First-principles data

Compound; System; Method; Remark; Result
the gas-phase abstraction Ga(CH3)3 + CH3 → Ga(CH2)(CH3)2 + CH4; -; PBE0-D3(BJ)//ωB97X-D3(BJ); -; reaction enthalpy at 298 K -23.0 kJ/mol
aqueous reaction of [B(OH)2F-F]⁻ with H2O, aided by HF, that breaks the B–F bond; with 3 extra water molecules treated explicitly, 1 mol L⁻¹ etchant, via a dissociative pathway; ωB97M-V/SMD//B3LYP-D4; this method missed its lab check; "Gibbs energy of the reactant complex relative to the separated reactants (25 °C) 14.7 kJ/mol; Gibbs energy of the first transition state relative to the separated reactants (B-F breaks and H transfer, 25 °C) 61.0 kJ/mol; Gibbs energy of the intermediate relative to the separated reactants (with the bond broken and nothing in its place, 25 °C) 36.0 kJ/mol; Gibbs energy of the second transition state relative to the separated reactants (B-O forms and H transfer, 25 °C) 46.2 kJ/mol; Gibbs energy of the product complex relative to the separated reactants (25 °C) 37.5 kJ/mol"
one Se atom on free-standing monolayer 1H-WS2 with one S vacancy in the upper face; where it lands from below; r2SCAN+rVV10; -; "height above the sheet's mid-plane -3.68 Å; Bader charge of Se -0.12 e; magnetic moment in the PAW sphere of Se 0.00 μB; shortest distance from the guest Se to the sheet's S 2.10 Å; largest displacement of an atom of the sheet 0.09 Å; net spin moment 0.00 μB"
m-Hf0.25Zr0.75O2 (space group P21/c) with uncompensated oxygen vacancies at 1.56% of oxygen sites; fully relaxed, single Zr24Hf8O63 SQS; PBEsol; not checked against measurements; energy relative to the polar Pca21 phase -47.9 meV per formula unit